- BaLuGaO4 (space group No. 62): r2SCAN+rVV10 net magnetic moment 0.00 μB/atom
- Mg6Zn7InTe7Se7 (space group R3): HSEsol net magnetic moment 0.00 μB/atom
- Cs3Ga13As10 (space group Pm-3): r2SCAN+rVV10 net magnetic moment 0.00 μB/atom
- Ba7Cu4Ir4SbO24 (space group No. 1): r2SCAN+U (remark: the magnetic order is undecided) net magnetic moment 0.00 μB/atom
- Na2Sr3LaCuZn4Si5 (space group P63mc): r2SCAN+rVV10 net magnetic moment 0.00 μB/atom
- LuCuThS4 (space group P4122): r²SCAN net magnetic moment 0.00 μB/atom
- W2Pt (space group P4/nmm): DFT-LDA net magnetic moment 0.00 μB/atom
- PdInSb (space group No. 64): r²SCAN net magnetic moment 0.00 μB/atom
- BiSbTe3 (space group No. 10): optB86b-vdW net magnetic moment 0.00 μB/atom
- Y5Ni10Al2 (space group Imm2): r²SCAN net magnetic moment 0.00 μB/atom
- TlInP2 (space group No. 122): r²SCAN net magnetic moment 0.00 μB/atom
- CsRbSm2S4 (space group No. 51): r²SCAN (remark: 4f moments left out) net magnetic moment 0.00 μB/atom